Calculated properties

Task: estimate the optB88-vdW//rev-vdW-DF2 result for the fragmentation of adsorbed SiCl4 into adsorbed SiCl3 and one chlorine adatom on the Si-terminated (112) face of tetragonal MoSi2 with silicon predeposited at an areal density of 16.9 atoms/nm² (1.24 nm² cell) (remark: the same calculation in rev-vdW-DF2 missed its lab check on clean surfaces' barriers; the layer has a lower arrangement that the search missed; the surface itself rearranges; counts from the reactant's rearranged layer; DFT didn't follow the whole path).
Answer: saddle-point energy with respect to the gaseous reactant -0.17 eV and TS energy shift, covered minus clean surface, gas-referenced -0.52 eV

Q: What does optB88-vdW//rev-vdW-DF2 give for the reaction Ru(tmm)(CO)3* → Ru(tmm)(CO)2* + CO* on Ru(10-15) precovered with 8.9 CO per nm² (1.69 nm² cell, tmm: trimethylenemethane) (remark: the same calculation in rev-vdW-DF2 missed its lab check on clean surfaces' barriers)?
A: The saddle-point energy with respect to the gaseous reactant is -2.39 eV.

Q: What does rev-vdW-DF2 give for the reaction SiH3Cl* → SiH2Cl* + H* on Si-terminated Mo3Si(110) precovered with 17.0 O per nm² (1.35 nm² cell) (remark: this method missed its lab check on clean surfaces' barriers; the layer has a lower arrangement that the search missed; the surface itself rearranges; counts from the reactant's rearranged layer; the top may be too high, as its layer is in a higher form than the reactant's; the search may have missed a lower arrangement of the layer; may include a further rebuilding of the surface; only an estimate, as no saddle converged)?
A: The saddle-point energy with respect to the gaseous reactant is 3.94 eV.

Task: estimate the rev-vdW-DF2 result for the reaction Ti(N(CH3)2)2Cl2* → Ti(N(CH3)2)2Cl* + Cl* on Si-terminated C54-TiSi2(111) precovered with 13.9 H per nm² (1.36 nm² cell) (remark: this method missed its lab check on clean surfaces' barriers; the surface itself rearranges; may include a further rebuilding of the surface; any barrier to entering the layer is left out).
Answer: saddle-point energy with respect to the gaseous reactant 0.30 eV

Task: estimate the r2SCAN+rVV10//rev-vdW-DF2 result for the reaction Ni(dmap)2* → Ni(dmap)* + dmap* on Ni/Si-terminated NiSi(111) precovered with 10.4 O per nm² (1.54 nm² cell, dmap: 1-dimethylamino-2-propoxide) (remark: the same calculation in rev-vdW-DF2 missed its lab check on clean surfaces' barriers; the layer has a lower arrangement that the search missed; the barrier may be far too high, as the path may not begin at the reactant's lowest pose; the surface itself rearranges; counts from the reactant's rearranged layer; the top may be too high, as its layer is in a higher form than the reactant's; may include a further rebuilding of the surface; a lower path may have been missed; any barrier to entering the layer is left out).
Answer: saddle-point energy with respect to the gaseous reactant -1.88 eV

Q: What does rev-vdW-DF2 give for the reaction Ir(MeCp)(cod)* → Ir(cyclo[CCH2CH2CHCHCH2CH2CH])(MeCp)* + H* on Ir(211) precovered with 5.5 H per nm² (1.82 nm² cell, cod: 1,5-cyclooctadiene) (remark: this method missed its lab check on clean surfaces' barriers; the barrier may be far too high, as the path may not begin at the reactant's lowest pose; any barrier to entering the layer is left out)?
A: The saddle-point energy with respect to the gaseous reactant is -2.45 eV.

Task: estimate the r2SCAN+rVV10//rev-vdW-DF2 result for the elementary step *CH3CH(CH3)OH → *CH3C(CH3)OH + *H on Rh(111) in the presence of 1.9 adsorbed MeCp per nm² (1.57 nm² cell) (remark: the same calculation in rev-vdW-DF2 missed its lab check on clean surfaces' barriers; any barrier to entering the layer is left out; the slab's lower magnetic state isn't used).
Answer: saddle-point energy with respect to the gaseous reactant -0.06 eV

Q: What does r2SCAN+rVV10//rev-vdW-DF2 give for the reaction NiCp(NO)* → Ni(Cp)* + NO* on Al/Ni-terminated NiAl(110) precovered with 4.3 C2H5 per nm² (0.94 nm² cell) (remark: the same calculation in rev-vdW-DF2 missed its lab check on clean surfaces' barriers; the barrier may be too high, as the path starts above the reactants' lowest state; the layer rearranges into a higher form than its reference, and a lower one may exist)?
A: The saddle-point energy with respect to the gaseous reactant is -1.53 eV and the TS energy shift, covered minus clean surface, gas-referenced is 0.34 eV.

Task: estimate the rev-vdW-DF2 result for the bond-breaking step H2O* → OH* + hydrogen adatom on molybdenum (110) with a preadsorbed CH2CHCHCH2 density of 1.8 nm⁻² (1.12 nm² cell) (remark: this method missed its lab check on clean surfaces' barriers; the layer has a lower arrangement that the search missed; any barrier to entering the layer is left out).
Answer: saddle-point energy with respect to the gaseous reactant -0.27 eV

Q: What does optB88-vdW//rev-vdW-DF2 give for the reaction ScCp3* → Sc(cyclo[CCHCHCHCH])Cp2* + H* on Al/Sc-terminated Al3Sc(111) precovered with 3.4 C2H5 per nm² (2.03 nm² cell) (remark: the same calculation in rev-vdW-DF2 missed its lab check on clean surfaces' barriers; the surface itself rearranges; the layer rearranges into a higher form than its reference, and a lower one may exist; any barrier to entering the layer is left out)?
A: The saddle-point energy with respect to the gaseous reactant is -0.12 eV.

Q: What does RPBE//rev-vdW-DF2 give for the reaction NbBr5* → NbBr4* + Br* on Si-terminated NbSi2(10-12) precovered with 13.7 Si per nm² (1.53 nm² cell) (remark: the layer has a lower arrangement that the search missed; the barrier may be too high, as the path starts above the reactants' lowest state; the surface itself rearranges)?
A: The saddle-point energy with respect to the gaseous reactant is 0.25 eV.

Task: estimate the optB88-vdW//rev-vdW-DF2 result for the reaction AlH(CH3)2* → Al(CH3)2* + H* on Al-terminated RuAl(100) precovered with 22.3 Ru per nm² (1.07 nm² cell) (remark: the same calculation in rev-vdW-DF2 missed its lab check on clean surfaces' barriers; the layer has a lower arrangement that the search missed; the program warned about an electronic state; the layer is metastable; the top lies below the separated reactants or products).
Answer: saddle-point energy with respect to the gaseous reactant -4.05 eV and TS energy shift, covered minus clean surface, gas-referenced -3.12 eV

Q: What does RPBE//rev-vdW-DF2 give for Cl loss from SiH2Cl2* to give SiH2Cl* and Cl* on the Si-terminated (10-12) facet of TaSi2 already carrying 17.7 Ta adatoms per nm² (1.53 nm² cell) (remark: the layer has a lower arrangement that the search missed; the surface itself rearranges; further bonds break past the saddle)?
A: The saddle-point energy with respect to the gaseous reactant is -2.76 eV.

Q: What does RPBE//rev-vdW-DF2 give for the surface step Cu(dmap)2* → Cu(CH3N(CH3)CH2CH(CH2)O)(dmap)* + H* on the Al-terminated θ-CuAl2(001) surface with a precoverage of 5.5 C2H5 per nm² (1.83 nm² cell, dmap: 1-dimethylamino-2-propoxide) (remark: the surface itself rearranges; the layer rearranges into a higher form than its reference, and a lower one may exist)?
A: The saddle-point energy with respect to the gaseous reactant is 4.52 eV and the TS energy shift, covered minus clean surface, gas-referenced is 5.38 eV.

Q: What does rev-vdW-DF2 give for the reaction Co(acac)2* → Co(CH3C(O)CHC(CH2)O)(acac)* + H* on Co/Si-terminated CoSi(100) precovered with 1.9 acac per nm² (1.56 nm² cell, acac: acetylacetonate) (remark: this method missed its lab check on clean surfaces' barriers; any barrier to entering the layer is left out)?
A: The saddle-point energy with respect to the gaseous reactant is 0.19 eV.

Task: estimate the optB88-vdW//rev-vdW-DF2 result for the reaction Ru(CO)4* → Ru(CO)3* + CO* on Ru/Si-terminated CsCl-type RuSi(110) precovered with 4.1 CO per nm² (0.97 nm² cell) (remark: the same calculation in rev-vdW-DF2 missed its lab check on clean surfaces' barriers; the barrier may be too high, as the path starts above the reactants' lowest state; the saddle has no imaginary mode on a rigid slab).
Answer: saddle-point energy with respect to the gaseous reactant -2.73 eV